- OSG (SiCOH) with a Si-CH$_2$-Si to Si-O-Si ratio of 1:3 (Si$_{32}$C$_{16}$O$_{48}$H$_{32}$ cell), reaction Si-O + HBr → Si-Br + H-O of one molecule with one Si-O bond, bond with min. E$_{TS}$ among those tested: r2SCAN on r2SCAN+rVV10 geometries (remark: barely checked against measurements; the glass is a bond-switching model; probably about 0.2 eV too low, to judge by coupled cluster on molecules; the attacked bond doesn't fully break) activation barrier (from the molecule's lowest state beside the bond) 1.09 eV
- diamond-cubic Ge in Fd-3m, vacancy of Ge, net spin 1 μB at charge -3 and 0 μB at charge -4: HSE06 hybrid DFT (remark: such values missed their lab check) emission width at 0 K (hole capture at charge -4) 0.05 eV
- gaseous ZrH2, name: zirconium dihydride: B2GP-PLYP-D3(BJ)//ωB97X-D3(BJ) (remark: the singlet is spin-contaminated, so the true gap is probably about twice this) electronic energy of the singlet relative to the triplet 0.12 eV
- CH$_2$CHCHC(ads) → CHCHCHC(ads) + H(ads) on Al$_3$Sc(111) with mixed Al/Sc termination: harmonic transition-state theory on RPBE//rev-vdW-DF2 log10 of the forward rate constant in s⁻¹ (200 °C) 4.6, log10 of the forward rate constant in s⁻¹ (300 °C) 6.1, log10 of the forward rate constant in s⁻¹ (400 °C) 7.1, log10 of the backward rate constant in s⁻¹ (300 °C, per site at unit coverages) 3.3
- Si(001)-(2×1):H with one C atom in the nearest like top-layer position not directly bonded to the reaction site, which is itself not part of the H coverage, reaction Ge2H6(g) → GeH3* + GeH3* (dissociative adsorption) at the two atoms of one dimer (bare Si and bare Si), 2.36 nm² surface cell: r2SCAN+rVV10 (remark: not checked against measurements; other bonds change too; the product isn't quite the equation's) reaction energy (from the separated reactants to the product) -1.40 eV
- silica (SiO$_2$), PKA on the O sublattice, α-quartz type, PKA coordinated by 2 Si, 180-atom supercell, 0 K, recoil direction [-0.78 1 -0.22 -0.16], 89° from the direction to a bonded neighbor, impact parameter 0.8 Å with the O atom 3.5 Å ahead, PKA energy 13.1 eV, single trajectory: RPBE on r2SCAN geometries (remark: not checked against measurements) potential energy over the perfect crystal's (at the trajectory's highest frame) 10.15 eV
- gas-phase dissociative ionization e⁻ + InMe2(OH) → InMe(OH) + CH3⁺ + 2 e⁻: CCSD(T)//ωB97X-D3(BJ) (remark: not checked against measurements) thermochemical threshold energy at 0 K 12.45 eV
- CH$_2$F$_2$ adsorbed on the hydroxylated monoclinic HfO$_2$ ($\bar{1}$11) surface (2.3 terminal OH/nm² and 2.3 bridging OH/nm²), molecular adsorption, coverage 0.76 nm⁻²: r2SCAN+rVV10 (remark: not checked against measurements) adsorption energy (negative if bound) -0.77 eV
- Nb2N in P-31m, Ru on N's site, the lowest of the inequivalent sites: r2SCAN meta-GGA Bader charge of Ru -1.53 e, magnetic moment of Ru 0.0 μB, relaxation volume 15.4 Å³, shortest Ru-Nb distance 2.30 Å
- bare Ru(0001), reaction Hf(NMe2)4 → Hf(NMe2)3* + NMe2* (Hf(NMe2)4 = tetrakis(dimethylamido)hafnium) at a full inhibitor layer of butylphosphonic acid (bound by BuPO3H2 → PC4H10O3* + ½ H2; 5.7 per nm²), less one molecule per cell,, 1.57 nm² cell, gas at 10 Pa: transition-state theory on optB88-vdW//r2SCAN+rVV10 (remark: not checked against measurements; a surface atom is drawn up, over an unknown barrier; from a constrained structure, not a true saddle; the reference layer relaxed to a lower form; with estimated vibrations) log10 of the rate constant of the reaction from the adsorbed state in s⁻¹ (250 °C) -51.9
- CH3C(CH)CH adsorbed on W(110): RPBE//rev-vdW-DF2 (remark: the same calculation in rev-vdW-DF2 missed its lab check) formation energy (against CH4(g) and H2(g)) 3.26 eV
- amorphous indium gallium zinc oxide with an atomic ratio of In:Ga:Zn = 10:1:1, O atom (neighbours In at 2.13 Å (which has 5 O), In at 2.15 Å (6 O), In at 2.19 Å (5 O), Zn at 2.24 Å (4 O)), no defects, quench #2, broadening = 1 eV, energy calibrated to expt. ZnO peak: r2SCAN with a full core hole (remark: not checked against measurements; a learned potential made the glass) peak cross-section of the O K-edge absorption (1st of 2 peaks) 1.14 Mb, peak cross-section of the O K-edge absorption (2nd of 2 peaks) 0.74 Mb